Compound  System  Method  Remark  E_f(ε) − E_f(0) for charge state q = +1 with EF at the VBM, biaxial strain ε = +2% in the (001) plane, most favorable orientation [meV]  Formation energy at -1% strain under [110] uniaxial stress relative to the unstrained crystal, charge state +1, energetically most favourable orientation, Fermi level at the valence band maximum [meV]
cubic BAs  manganese-for-boron substitution, most stable geometry for each charge state  hybrid DFT (HSE06)  a charge isn't stable at this strain; not checked against measurements  -373  144